DFT results

* Mn4Cr2GeSiC2 in No. 38, element: C, hole: whole: r2SCAN, with a whole hole (remark: may be 1 to 2 eV off in a magnet with no gap) C K-edge energy at the first inflection point (full core hole) 282.5 eV, position of the first C K-edge XANES peak (full core hole) 285.0 eV, energy of the strongest C K-edge peak (full core hole) 285.0 eV